{"compound": "chalcopyrite CdSnP₂", "method": "r2SCAN and r2SCAN+rVV10", "largest linear electro-optic coefficient [pm/V]": 4.64, "max. electro-optic FOM (n³r) [pm/V]": 160, "maximum electro-optic figure of merit n³r/ε (ε along the field) [pm/V]": 12.1}
{"compound": "AgHgAsS₃", "space_group": "Cc, no. 9", "method": "r²SCAN", "largest linear electro-optic coefficient [pm/V]": 19.7, "max. electro-optic FOM (n³r) [pm/V]": 403, "maximum electro-optic figure of merit n³r/ε (ε along the field) [pm/V]": 16.8}